## defect chalcopyrite HgIn$_{2}$Se$_{4}$
DD-RSH-CAM with spin-orbit coupling results
calculated bandgap difference (lowest direct − fundamental, DD-RSH-CAM): 0.00 eV

## tetragonal BaCdH$_{4}$ [I$\bar{4}$2m, No. 121]
r2SCAN results
calculated minimum vertical gap between the valence and conduction bands: 3.90 eV

## tetragonal LiMn$_{2}$FeO$_{4}$ [I$\bar{4}$, No. 82]
r²SCAN+U results
average volume per atom: 12.1 Å³ per atom

## monoclinic Fe$_{2}$HfCl$_{10}$ [C2/m, No. 12]
r²SCAN+rVV10 results
ΔE for Cl$_{2}$ release: 2.07 eV per molecule
mass loss as Cl$_{2}$ in the first decomposition step: 5.5 %